Computed values

## Al₂W₂S₅O₃ (P1, no. 1)
DFT-LDA results
remark: doubtful: it includes the strain energy of another functional's geometry
enthalpy of mixing ΔH_mix from the P21/c end members WAlO₄ and WAlS₄: 104.7 meV atom⁻¹

## Mg₂Hg₂STe₂Se (Amm2, no. 38)
DFT (PBEsol) results
lowest ω_opt(Γ) (< 0 if imaginary): 20.12 cm-1